formula	case	functional	remark	ΔH_298 with respect to the isolated reactants [kJ/mol]
pre-reaction complex of the gas-phase protolysis Al(CH3)2Cl + (CH3)3CNH2 → Al((CH3)3CNH)(CH3)2 + HCl	S = 0	PW6B95-D3(BJ)//ωB97X-D3(BJ)	not checked against measurements	-127.3
pre-reaction adduct of ZnCl2 and (CH3)3CNH2 on the gas-phase protolysis path yielding Zn((CH3)3CNH)Cl + HCl	S = 0	r²SCAN-D4//ωB97X-D3(BJ)	not checked against measurements	-114.5
product complex of the gas-phase protolysis Ni(CH2CHCH2)Cp + CH3CH(CH3)OH → Ni(CH3CH(CH3)O)Cp + CH3CHCH2	S = 0	ωB97M-V//ωB97X-D3(BJ)	not checked against measurements	-5.7
prereaction complex for the ligand exchange SiH(OCH3)3(g) + BH3(g) → SiH2(OCH3)2(g) + BH2OCH3(g)	S = 0	PW6B95-D3(BJ)//ωB97X-D3(BJ)	not checked against measurements	-79.8
intermediate complex on the reactant side of the transition state for the gas-phase insertion Al(CH3)2Cl + SiHCl → Al(SiHCl2)(CH3)2	S = 0	r²SCAN-D4//ωB97X-D3(BJ)	not checked against measurements	-110.9
an intermediate of the gas-phase protolysis PtF6 + CH3OH → Pt(CH3O)F5 + HF	triplet, whose only reacting bonds are the old Pt-F and the new H-F	ωB97M-V//ωB97X-D3(BJ)	not checked against measurements; strong spin-orbit coupling is left out	-63.6
product complex for the gas-phase protonolysis reaction Al(CH3)2Cl + H2O2 → Al(CH3)(OOH)Cl + CH4	S = 0	PW6B95-D3(BJ)//ωB97X-D3(BJ)	not checked against measurements	-159.9
pre-reaction complex of the gas-phase protolysis ScBr3 + (CH3)3CNH2 → Sc((CH3)3CNH)Br2 + HBr	S = 0	PW6B95-D3(BJ)//ωB97X-D3(BJ)	not checked against measurements	-172.2
post-reactive complex for PtH(CH3)(CO)2 + AlH3 → PtH2(CO)2 + AlH2(CH3) (ligand exchange, gas phase)	S = 0	r²SCAN-D4//ωB97X-D3(BJ)	not checked against measurements	-134.3
the product complex of the gas-phase protolysis Ir(EtCp)(CO)2 + CH3OH → Ir(CH3O)(CO)2 + EtCpH	singlet; EtCpH: 1-ethylcyclopentadiene	r²SCAN-D4//ωB97X-D3(BJ)	not checked against measurements	27.9
pre-reactive complex for the protonolysis reaction ReCl5 + N2H4 → Re(NH2NH)Cl4 + HCl in the gas phase	S = 1	r²SCAN-D4//ωB97X-D3(BJ) (ωB97X-V for some structures)	not checked against measurements; strong spin-orbit coupling is left out	-135.5
product complex of the gas-phase abstraction TaH3Cp2 + Cl → TaH2Cp2 + HCl	spin multiplicity 2	r²SCAN-D4//ωB97X-D3(BJ)	not checked against measurements; strong spin-orbit coupling is left out	-205.2
intermediate of the gas-phase ligand exchange Ta((CH3)3CN)(N(CH3)2)3 + BCl3 → Ta((CH3)3CN)(N(CH3)2)2Cl + BCl2N(CH3)2	singlet state, after bond formation but before bond cleavage	ωB97M-V//ωB97X-D3(BJ)	not checked against measurements	-177.0
reactant complex of the gas-phase reaction Ru(C2H5)Cp(CO)2 + Si(NH2)(OSiH3)3 → Ru(NHSi(OSiH3)3)Cp(CO)2 + C2H6	singlet; second reactant: a molecular model of an amino group on oxide; surface modeled: silicon oxynitride	ωB97M-V//ωB97X-D3(BJ)	not checked against measurements	-28.4
reactant complex of the gas-phase oxidative addition Ir(hfac)(CO) + CH3OH → IrH(CH3O)(hfac)(CO)	singlet; hfac: hexafluoroacetylacetonate	PW6B95-D3(BJ)//ωB97X-D3(BJ)	not checked against measurements	-148.2
reactant complex of the gas-phase protolysis Sc(MeCp)3 + N2H4 → Sc(NH2NH)(MeCp)2 + MeCpH	singlet; MeCpH: 1-methylcyclopentadiene	ωB97M-V//ωB97X-D3(BJ)	not checked against measurements	-60.4